Computed values

1. a-InGaZnO (In:Ga:Zn = 2:1:1), O atom (bonded to 1 Ga and 2 Zn; 3.24 Å from the defect) at an O vacancy holding one H (charge +1; as H on metal; the missing O was bonded to 1 In, 1 Ga and 1 Zn; nearest metals Ga at 1.8 Å, In at 2.3 Å, Zn at 2.6 Å, Ga at 3.3 Å and Zn at 3.5 Å): HSE06 on r2SCAN geometries (remark: such values missed their lab check; a learned potential made the glass) quadrupole coupling C_Q of ¹⁷O 4.49 MHz
2. otherwise H-passivated Si(001)-2×1 surface, reaction SiCl3* + H* → SiCl2* + HCl(g) (elimination from an adsorbed fragment; the group's Cl leaves with the other site's H) at neighbouring atoms of two dimers in one row (Si-SiCl3 and Si-H), 2.36 nm² supercell: transition-state theory on rev-vdW-DF2//r2SCAN+rVV10 (remark: not checked against measurements; a lower path may exist; the products lie above the transition state) log10 of the rate constant of crossing the barrier in s⁻¹ (400 °C) -7.8, log10 of the rate constant of crossing the barrier in s⁻¹ (600 °C) -2.6, log10 of the rate constant of crossing the barrier in s⁻¹ (800 °C) 0.6, log10 of the rate constant of crossing the barrier in s⁻¹ (1000 °C) 2.8